formula	space group	theory	average electron effective mass [m_e]
tetragonal SnCdNa2Se4	#121	DFT (PBEsol)	0.18